compound	space group	case	theory	remark	result
HfSb2O7	C2/c	-	the study of doping limits (r2SCAN, against HSE06's band edges)	-	p-type doping limit above the valence-band top 2.34 eV
Fe5CoAl6	P2/m	-	r2SCAN	the magnetic order is undecided	largest atomic moment 2.22 μB; magnetisation 0.00 T; size of the spin polarisation at Fermi level 0.00 %; lead of parallel spins over the best other order -2 meV per magnetic atom
Bi2CdGeS6	Pmn21	(010)-oriented surface	r2SCAN+rVV10	-	surface energy 0.16 J/m²
NaTa13Bi2	P4/mmm	-	r2SCAN+rVV10	-	formation energy -0.01 eV per atom